Simulation summary

MnCoO3 (R3), at the lattice parameters of CoNbO3 by MACE-MPA-0 (machine-learned potential) → wavenumber of the lowest-lying optical phonon at the Brillouin zone centre (negative if imaginary) 116.3 cm-1
ZnZr2Si (P4/mmm) by optB86b-vdW → DOS near EF (about ±0.2 eV) 0.800 states/eV per atom, Fermi-surface average of vF 3.989 10⁵ m/s
AuPtMg2Ba (I4mm) by GGA-PBEsol → in-plane ρλ product 17.60 10⁻¹⁶ Ω m², out-of-plane (c-axis) ρλ product 13.40 10⁻¹⁶ Ω m², VRH Poisson's ratio 0.344, polycrystalline P-wave velocity 3.276 km s⁻¹, transverse acoustic velocity vT in polycrystalline form 1.597 km s⁻¹, Debye temperature ΘD from the average sound velocity 187.1 K
KRhO2 (P-3m1) by r2SCAN+D3(BJ)-ATM → mh* (harmonic average over directions) 3.436 mₑ
ZnSn5S3Se3 (R3), at the lattice parameters of Cd5ZnS3Se3 by HSE → theoretical band gap 0.00 eV
InZnCsCl6 (P312) by PET-OMAD-S (machine-learned potential) → elastic modulus C44 6.65 GPa, VRH Poisson's ratio 0.325, polycrystalline P-wave velocity 2.998 km s⁻¹, transverse acoustic velocity vT in polycrystalline form 1.526 km s⁻¹, Debye temperature ΘD from the average sound velocity 162.2 K
Cu2MgSr (R-3m) by HISS → mean atomic volume 23.9 A^3/atom
PtNi3N (Pm-3m) by HSE → DOS near EF (about ±0.4 eV) 0.588 states/eV per atom
Zn3HgMg2Se6 (P3m1) by GGA-PBEsol (remark: without LO-TO splitting) → highest optical phonon frequency at Γ 320 cm-1
chalcopyrite SnMgAs2 by r²SCAN → formation energy from the elements -0.42 eV per atom
SnZnPb2Te4 (R-3m), at the lattice parameters of Pb2CdSnTe4 by r²SCAN → mean nearest-neighbour distance 3.147 Å, mean bond length between the Zn site and its 6 nearest neighbours 3.013 Å
AlMo (P63/mmc) by SCAN → mean atomic volume 15.3 A^3/atom
ordered Mg0.5Cd0.5GeP2 (I-4) by DFT-LDA → mh* (harmonic average over directions) 0.239 mₑ
Be4HgS5 (I-4m2) by HSE → formation energy from the elements -0.95 eV per atom
ZnRb2GeSe4 (I-42m) by HSE → wavenumber of the lowest-lying optical phonon at the Brillouin zone centre (negative if imaginary) 45.93 cm-1
Ti2WHfSi4 (Pm) by r²SCAN → DOS near EF (about ±0.2 eV) 0.470 states/eV per atom
Pb2CdSn3Se6 (C2/m) by GGA-PBEsol → mean atomic volume 26.5 A^3/atom
Al3Ru2Mg (P4/mmm) by HSE → DOS near EF (about ±0.2 eV) 0.190 states/eV per atom
Nb5Ag (Cmmm), +1.5% uniaxial strain along [100] by HSE → theoretical band gap 0.00 eV
ordered Mg1.5Hg0.5IrCu3 (R3m) by PET-MAD-S 1.6 (machine-learned potential) → transverse acoustic velocity vT in polycrystalline form 2.380 km s⁻¹, Debye temperature ΘD from the average sound velocity 324.0 K
Fe3GeAl2 (P4/mmm) by r²SCAN (remark: doubtful: it relaxed to a cell whose proportions differ from the given one's by over 8%) → total magnetic moment per atom 1.04 Bohr magnetons per atom
Pt4S5Se3 (Pm) by r2SCAN+D3(BJ) → formation energy from the elements -0.49 eV per atom
NiCoTe2O2 (P4mm) by TASK → DOS near EF (about ±0.2 eV) 0.539 states/eV per atom, DOS spin polarization near EF -7.61 %, highest spin magnetic moment among all atomic sites 2.443 μB
YLaMg (I4mm) by r²SCAN → mean atomic volume 31.4 A^3/atom
PtRhIr2 (Pmm2) by RPA@r2SCAN → formation energy from the elements -0.01 eV per atom
K2NaSbO4 (I-4) by GGA-PBEsol → elastic modulus C33 23.63 GPa, elastic modulus C44 12.61 GPa, VRH Poisson's ratio 0.373, polycrystalline P-wave velocity 3.399 km s⁻¹, transverse acoustic velocity vT in polycrystalline form 1.532 km s⁻¹, Debye temperature ΘD from the average sound velocity 195.2 K
ordered SiSe1.75S0.25 (P3m1) by HSE06+D3 → mean atomic volume 21.2 A^3/atom
BaCu4As2 (Cmmm), +2.4% biaxial strain in the (100) plane, other dimensions held by PET-OMAD-S (machine-learned potential) → strain energy per atom 9.457 meV/atom, average in-plane normal stress (+ tensile, − compressive) 3.312 GPa
ordered Sn0.25Si0.75 (R-3m), -3% isotropic strain within the (0001) plane by CHGNet 0.3.0 (machine-learned potential) → strain energy per atom 9.754 meV/atom, average in-plane normal stress (+ tensile, − compressive) -2.318 GPa
AuAgCl6 (R-3) by HSE → wavenumber of the lowest-lying optical phonon at the Brillouin zone centre (negative if imaginary) 54.20 cm-1
ordered FeSn0.5Ge0.5 (Fm-3m) by r²SCAN → mean atomic volume 13.4 A^3/atom
Ca4AsPF2 (Pmm2) by MS0 → average electron effective mass 0.35 mₑ